First-principles data

Calculations on monoclinic Cu₂UO₂(PO₄)₂ [C2/m] with HSE yield a maximum absolute local magnetic moment on Cu (atomic-sphere integration) of 0.79 Bohr magnetons.
With HSE, we obtain for triclinic C₁₈H₂₄CuN₁₂O₁₀V₂ [P-1] a maximum absolute local magnetic moment on Cu (atomic-sphere integration) of 0.74 Bohr magnetons.
With HSE, we obtain for monoclinic Ba₂Ag(PO₄)₂ [C2/m] a maximum absolute local magnetic moment on Ag (atomic-sphere integration) of 0.52 Bohr magnetons.
With HSE, we obtain for monoclinic Y₂CoPdO₆ [P2₁/c] a maximum absolute local magnetic moment on Co (atomic-sphere integration) of 2.55 Bohr magnetons.
Calculations on Sr5La3Mn4W4O24 [P1] with HSE yield a maximum absolute local magnetic moment on Mn (atomic-sphere integration) of 4.20 Bohr magnetons and a maximum absolute local magnetic moment on W (atomic-sphere integration) of 0.36 Bohr magnetons.
With HSE, we obtain for orthorhombic ZnFeSiO₄ [Cmcm] a maximum absolute local magnetic moment on Fe (atomic-sphere integration) of 3.47 Bohr magnetons.
Calculations on C3H4Cl2CuN2S [P21/c] with HSE yield a maximum absolute local magnetic moment on Cu (atomic-sphere integration) of 0.69 Bohr magnetons.
With HSE, we obtain for monoclinic AlWO₄ [P2₁/c] a maximum absolute local magnetic moment on W (atomic-sphere integration) of 0.46 Bohr magnetons.
With HSE, we obtain for tetragonal CuMg₁₄ZnO₁₆ [P4/mmm] a maximum absolute local magnetic moment on Cu (atomic-sphere integration) of 0.75 Bohr magnetons.
Calculations on orthorhombic BaMo₂F₈ [Immm] with HSE yield a maximum absolute local magnetic moment on Mo (atomic-sphere integration) of 1.68 Bohr magnetons.
Calculations on CeCuBr6 [C2/m] with HSE yield a maximum absolute local magnetic moment on Cu (atomic-sphere integration) of 0.56 Bohr magnetons.
With HSE, we obtain for trigonal KPuVBr₆ [P-31c] a maximum absolute local magnetic moment on Pu (atomic-sphere integration) of 4.81 Bohr magnetons and a maximum absolute local magnetic moment on V (atomic-sphere integration) of 2.60 Bohr magnetons.
Calculations on tetragonal Ba₃CoO₅ [I4/mcm] with HSE yield a maximum absolute local magnetic moment on Co (atomic-sphere integration) of 3.05 Bohr magnetons and a maximum absolute local magnetic moment on O (atomic-sphere integration) of 0.38 Bohr magnetons.
With HSE, we obtain for monoclinic Li₃PtO₄ [P2/c] a maximum absolute local magnetic moment on Pt (atomic-sphere integration) of 0.34 Bohr magnetons and a maximum absolute local magnetic moment on O (atomic-sphere integration) of 0.20 Bohr magnetons.
With HSE, we obtain for trigonal RbLiFe₂I₈ [P-3] a maximum absolute local magnetic moment on Fe (atomic-sphere integration) of 3.88 Bohr magnetons and a maximum absolute local magnetic moment on I (atomic-sphere integration) of 0.13 Bohr magnetons.
With HSE, we obtain for BiZrIrO6 [P-31c] a maximum absolute local magnetic moment on Ir (atomic-sphere integration) of 0.91 Bohr magnetons and a maximum absolute local magnetic moment on O (atomic-sphere integration) of 0.13 Bohr magnetons.